According to hybrid DFT (HSE06), monoclinic BaMgO$_{7}$Si$_{2}$Sr in P2$_{1}$ has an enthalpy of formation of -3.13 eV per atom.
At the PET-OMAD-S (machine-learned potential) level, hexagonal Bi$_{2}$TiZr$_{6}$ in P$\bar{6}$2m shows an enthalpy of formation of -0.30 eV per atom.
At the DFT (r2SCAN) level, Hg2Zn3Se3Te2 in Cm shows an enthalpy of formation of -0.50 eV per atom.
At the DFT (r2SCAN) level, rhombohedral ferric sulfide (Fe$_{2}$S$_{3}$) in R$\bar{3}$c shows an enthalpy of formation of -0.37 eV per atom.
At the DFT (PBEsol) level, orthorhombic Ca$_{3}$Cu$_{2}$O$_{5}$ in Immm shows an enthalpy of formation of -2.09 eV per atom.
At the PET-OMat-S (machine-learned potential) level, cubic Ca$_{8}$Cd$_{3}$Si$_{4}$Zn in Pm$\bar{3}$m shows an enthalpy of formation of -0.35 eV per atom.
At the MACE-MPA-0 (machine-learned potential) level, orthorhombic FeLiN in Pmn2$_{1}$ shows an enthalpy of formation of -0.37 eV per atom.
According to DFT (r2SCAN), orthorhombic Fe$_{2}$HfO$_{6}$Pb in Amm2 (remark: not the ground state) has an enthalpy of formation of -2.01 eV per atom.
According to PET-OMat-S (machine-learned potential), monoclinic N$_{4}$Sc$_{2}$SnZn in Pm has an enthalpy of formation of -0.83 eV per atom.
According to DFT (r2SCAN), orthorhombic AgAuCl$_{2}$Cs$_{2}$F$_{4}$ in Fmmm has an enthalpy of formation of -1.75 eV per atom.
At the PET-OMat-S (machine-learned potential) level, orthorhombic NbNi$_{2}$Ti in Imma shows an enthalpy of formation of -0.26 eV per atom.
According to DFT (r2SCAN), rhombohedral Ca$_{6}$GeN$_{6}$Si in R3 has an enthalpy of formation of -1.15 eV per atom.
According to DFT (PBEsol), NbPtCu in P-6m2 has an enthalpy of formation of -0.41 eV per atom.
According to TM, Al5P4As in Cm (remark: doubtful: it includes the strain energy of another functional's geometry) has an enthalpy of formation of -0.50 eV per atom.
At the r²SCAN+rVV10 level, trigonal thallium(I) nitrite (TlNO$_{2}$) in P3$_{1}$21 (remark: doubtful: it includes the strain energy of another functional's geometry) shows an enthalpy of formation of -0.45 eV per atom. As measured, TlNO2 (cubic, Pm-3m) has a formation enthalpy of -142 kJ/mol (298 K).
According to SCAN+rVV10, Tl4InBr5 in I4/m (remark: doubtful: it includes the strain energy of another functional's geometry) has an enthalpy of formation of -0.97 eV per atom.
At the DFT (r2SCAN) level, tetragonal Ag$_{2}$MgSe$_{4}$Sn in I$\bar{4}$2m shows an enthalpy of formation of -0.58 eV per atom.
According to hybrid DFT (HSE06), LaCu2 in I41/amd (remark: doubtful: it includes the strain energy of another functional's geometry) has an enthalpy of formation of -0.19 eV per atom.
At the DFT (r2SCAN) level, cubic La$_{3}$Li$_{3}$Sb$_{4}$ in I$\bar{4}$3d shows an enthalpy of formation of -1.05 eV per atom.
According to OFR2, a nanosheet of monoclinic O$_{4}$PtSn in C2/m (1 layer) (remark: doubtful: it includes the strain energy of another functional's geometry) has an enthalpy of formation of -1.05 eV per atom.
According to DFT (PBEsol), orthorhombic S$_{2}$Sc$_{4}$Ta in Cmcm has an enthalpy of formation of -0.91 eV per atom.
At the DFT (PBEsol) level, Rb3TaS2Se2 in Fmm2 shows an enthalpy of formation of -1.17 eV per atom.
At the BLYP level, tetragonal Ag$_{3}$Sn in I4/mmm (remark: doubtful: it includes the strain energy of another functional's geometry) shows an enthalpy of formation of 0.15 eV per atom. When Ag3Sn (ε, Pmmn) is measured, the formation enthalpy is -16.7 kJ/mol, or -0.0433 eV/atom (298 K, nominal composition Ag0.744Sn0.256, tin solution calorimetry).
At the hybrid DFT (HSE06) level, tetragonal Au$_{2}$Cu in I4/mmm (remark: doubtful: it includes the strain energy of another functional's geometry) shows an enthalpy of formation of -0.06 eV per atom.